PBEsol + transition-state theory with r2SCAN vibrations gives Al3Ni (Pnma) (0.2 at.% excess Ni) (remark: the same calculation in r2SCAN missed its lab check on diffusion in compounds; leaves out a mechanism that could be faster; a lower path may exist) a Arrhenius activation energy at 300 °C of the net-transport (not tracer) diffusivity of Ni (along b) of 1.16 eV, a log10 of the net-transport (not tracer) diffusivity of Ni in cm²/s at 100 °C (along b) of -19.4, a log10 of the net-transport (not tracer) diffusivity of Ni in cm²/s at 300 °C (along b) of -13.9 and a log10 of the net-transport (not tracer) diffusivity of Ni in cm²/s at 400 °C (along b) of -12.4.